First-principles data

At the r²SCAN+rVV10//rev-vdW-DF2 level, the reaction HBr* + O* → OH* + Br* on Mo(111) (remark: not checked against measurements) shows a Δ_rE for separately adsorbed species of -2.14 eV.